{"compound": "W", "space_group": "Im-3m", "system": "randomly distributed substitutional Ta on W sites, 12.0 per 100 lattice sites", "method": "DFT-PBEsol", "r.m.s. atomic displacement √⟨u²⟩ relative to the lattice sites [Å]": 0.02, "ε_max, largest principal strain against the volume-matched perfect crystal, in any cell, ±2 pp [%]": 0.1}